Formula & Symmetry & System & Functional & Result \\
\hline
monoclinic zirconium dioxide & P2$_1$/c & +2.4% uniaxial strain along [100] & PBEsol & longest center-to-vertex distance in the Zr coordination polyhedron 2.264 Å; average transverse strain -0.603 % \\
zirconium titanate & P2/c & -1.2% biaxial strain in the (001) plane & PBEsol & longest center-to-vertex distance in the Zr coordination polyhedron 2.120 Å; lattice strain Δd/d$_0$ of the (001) planes 1.826 % \\
Hf$_2$Zr$_3$Ti$_2$N$_7$ & C2/m & -3% uniaxial strain along [001] & PBEsol & longest center-to-vertex distance in the Zr coordination polyhedron 2.265 Å; average transverse strain 0.743 % \\
BaPbZr$_2$O$_6$ & Amm2 & +4.5% biaxial strain in the (001) plane & PBEsol & longest center-to-vertex distance in the Zr coordination polyhedron 2.185 Å; lattice strain Δd/d$_0$ of the (001) planes -3.325 % \\
Hf$_3$ZrN$_4$ & Cmmm & +0.5% uniaxial strain along [001] & PBE & longest center-to-vertex distance in the Zr coordination polyhedron 2.312 Å; average transverse strain -0.140 % \\
ZrSi2N4 & Pm & -3.6% uniaxial strain along [010] & PBE & longest center-to-vertex distance in the Zr coordination polyhedron 2.127 Å; average transverse strain 0.659 % \\
ZrVW & Imma & - & PBE & longest center-to-vertex distance in the Zr coordination polyhedron 3.255 Å \\
HfZr$_3$N$_4$ & C2/m & +2.4% uniaxial strain along [010] & r2SCAN & longest center-to-vertex distance in the Zr coordination polyhedron 2.337 Å; average transverse strain -0.641 % \\
ZrMo$_3$S$_8$ & Pmm2 & -2.4% biaxial strain in the (010) plane & PBE+D3(BJ) & longest center-to-vertex distance in the Zr coordination polyhedron 2.529 Å; lattice strain Δd/d$_0$ of the (010) planes 0.882 % \\
PZT 50/50 & Amm2 & +2% uniaxial strain along [100] & LDA & longest center-to-vertex distance in the Zr coordination polyhedron 2.236 Å; average transverse strain -0.638 % \\
Zr2NTe & Pmm2 & - & PBE & longest center-to-vertex distance in the Zr coordination polyhedron 2.481 Å \\
Pb4Zr2Sb2O13 & Imm2 & at 3 GPa & r2SCAN & longest center-to-vertex distance in the Zr coordination polyhedron 2.103 Å; relative volume variation -2.022 % \\